Compound, Symmetry, System, Theory, Remark, Result
(110) Ti3ZnAl2 surface, "P4/mmm, no. 123", 7.9 Å film, DFT-HSE06, -, density of states within about 0.2 eV of the Fermi energy 0.842 states/eV per atom
MnVP2O8F2, "P-1, no. 2", "neutral O monovacancy (v_O) (site 2 of 4), 28-atom cell", DFT-HSE06, -, calculated largest spacing between adjacent energy levels near the Fermi level 2.924 eV; calculated ε(lowest unoccupied) − ε(highest occupied) 2.924 eV; total spin moment per cell 10 μB; maximum spin magnetic moment on a single atom 3.463 μB
Ga3AlNAs3, "Pm, no. 6", "neutral Ga monovacancy (V_Ga) (site 3 of 3), 32-atom cell, from the pure elements", DFT-r2SCAN, -, ΔEf 2.63 eV
(010) Sr2ZrO4 surface, "Pbam, no. 55", 5.1 Å film, DFT-HSE06, -, mean NN distance 2.152 Å; separation of the film's two opposite outermost atomic planes 3.577 Å; separation of the closest pair of atoms 2.056 Å
MoW2Pt12, "I4/m, no. 87", -, EAM (force field), -, Hill-averaged shear modulus GH 41.21 GPa; Young's modulus (Voigt–Reuss–Hill average) 116.6 GPa; C11 275.2 GPa; C12 201.9 GPa; C13 210.4 GPa; C33 255.3 GPa
Sc4CoNi3, P4/mmm, "Al substituting for Ni (site 2 of 2), 1 in 12", MS-B86bl, doubtful: it includes the strain energy of another functional's geometry, energy of substitution 0.29 eV
Ba4BiSe2, I41/amd, "S substituting for Se, 1 in 8", vdW-DF2, -, density of states within about 0.4 eV of the Fermi energy 0.681 states/eV per atom
fergusonite lutetium tantalate, "C2/c, no. 15", "Mn-on-Ta substitution (Mn_Ta), 1 in 4", TPSS, -, total spin moment per cell 2 μB; maximum spin magnetic moment on a single atom 1.647 μB
ordered Mg0.5Zn0.25Cd0.25S, "Cm, no. 8", -, DFT-PBEsol, -, average volume per atom 22.2 A^3/atom
SnPb2Mg2Se2Te3, "Imm2, no. 44", -, DFT-PBEsol, -, effective mass of electrons 0.26 m0
K2CuNbSe4, Fddd, "(010) surface, 13.4 Å film", HISS, -, electron affinity (EA) 3.03 eV
Sc3P, "Pnma, no. 62", -, PET-OMat-S (machine-learned potential), -, average volume per atom 20.6 A^3/atom